First-principles data

* orthorhombic TmAl in Pbcm, no. 57: r²SCAN mean Bader atomic volume of thulium 18.6 Å3, mean Bader atomic volume of aluminum 26.1 Å3
* rhombohedral Sc3NbAl8 in R3m, no. 160: r²SCAN electric field gradient Vzz at Nb 0.27 ×10²¹ V/m², electric field gradient asymmetry η at the niobium nucleus 0.00, absolute value of eQV_zz/h at the niobium nucleus 2.09 MHz, highest ν_NQR(Nb) 0.349 MHz